DFT results

DD-PBE0 on HSE06 geometries gives a Zn–vacancy defect pair (Zn$_{\mathrm{Al}}$–Vac$_{\mathrm{N}}$) in wurtzite aluminum nitride (charge +1, spin 1/2, about Cs symmetry, nucleus: Zn with 3 N at 1.95 to 1.97 Å, part of the defect, 3.38 Å from the atom with the most spin) (remark: the isotropic part lacks core polarization) an isotropic ⁶⁷Zn hyperfine coupling a of -0.12 MHz and an axial ⁶⁷Zn hyperfine coupling b (A∥ = a + 2b) of 4.89 MHz. DD-PBE0 on HSE06 geometries gives an O–Zn defect pair (O$_{\mathrm{P}}$–Zn$_{\mathrm{Ga}}$) in 3C-gallium(III) phosphide (charge -1, spin 1/2, about Cs symmetry, nucleus: Zn with 1 O at 2.12 Å and 3 P at 2.38 to 2.40 Å, part of the defect, 3.61 Å from the atom with the most spin) (remark: this charge is never the stable one; rough, as it's sensitive to the k-mesh; the isotropic part lacks core polarization) an isotropic ⁶⁷Zn hyperfine coupling a of 3.07 MHz and an axial ⁶⁷Zn hyperfine coupling b (A∥ = a + 2b) of 0.90 MHz. HSE06 hybrid DFT gives an Ag–N defect pair (Ag$_{\mathrm{Zn}}$–N$_{\mathrm{O}}$) in zincite (zinc(II) oxide) (charge +3, spin 1/2, about Cs symmetry, nucleus: Zn with 4 O at 1.91 to 2.00 Å, 4.39 Å from the atom with the most spin, mean of 2 alike) (remark: the isotropic part lacks core polarization) an isotropic ⁶⁷Zn hyperfine coupling a of 2.04 MHz and an axial ⁶⁷Zn hyperfine coupling b (A∥ = a + 2b) of 0.14 MHz. DD-PBE0 on HSE06 geometries gives an Y–Zn defect pair (Y$_{\mathrm{Al}}$–Zn$_{\mathrm{Al}}$) in alpha-aluminium oxide (R-3c) (charge +2, spin 3/2, about C1 symmetry, nucleus: Zn with 4 O at 1.88 to 2.05 Å, part of the defect, 2.49 Å from the atom with the most spin) (remark: the ground state is unsure; the isotropic part lacks core polarization) an isotropic ⁶⁷Zn hyperfine coupling a of -8.96 MHz and an axial ⁶⁷Zn hyperfine coupling b (A∥ = a + 2b) of -0.46 MHz. HSE06 hybrid DFT predicts that a Ta–Zn defect pair (Ta$_{\mathrm{Sn}}$–Zn$_{\mathrm{Sn}}$) in rutile stannic oxide (charge 0, spin 1/2, about Cs symmetry, nucleus: Zn with 5 O at 2.01 to 2.27 Å, part of the defect, 2.27 Å from the atom with the most spin) (remark: the isotropic part lacks core polarization) has an isotropic ⁶⁷Zn hyperfine coupling a of -5.05 MHz and an axial ⁶⁷Zn hyperfine coupling b (A∥ = a + 2b) of -0.18 MHz. r2SCAN on HSE06 geometries predicts that Rh replacing Ga (Rh$_{\mathrm{Ga}}$) in InGaZnO$_{4}$ (IGZO) (P2/m) (Ga and Zn ordered in rows, charge 0, spin 1, about Cs symmetry, nucleus: Zn with 4 O at 1.97 to 1.99 Å, 3.36 Å from the atom with the most spin, mean of 2 alike) (remark: the isotropic part lacks core polarization) has an isotropic ⁶⁷Zn hyperfine coupling a of 2.67 MHz and an axial ⁶⁷Zn hyperfine coupling b (A∥ = a + 2b) of 0.67 MHz. PBEsol on HSE06 geometries gives a N–Zn defect pair (N$_{\mathrm{O}}$–Zn$_{\mathrm{In}}$) in c-indium sesquioxide (charge -1, spin 1/2, on the In site with 6 O at a mean 2.19 Å, about C1 symmetry, nucleus: Zn with 5 O at 2.01 to 2.22 Å, part of the defect, 2.63 Å from the atom with the most spin) (remark: the isotropic part lacks core polarization) an isotropic ⁶⁷Zn hyperfine coupling a of -12.2 MHz and an axial ⁶⁷Zn hyperfine coupling b (A∥ = a + 2b) of 2.60 MHz.